DFT results

With r²SCAN, we obtain for CuGeSc (space group P-62m, no. 189) a Sc RMS displacement per axis at 298 K of 0.075 Å, a Cu RMS displacement per axis at 298 K of 0.088 Å and a Ge RMS displacement per axis at 298 K of 0.072 Å.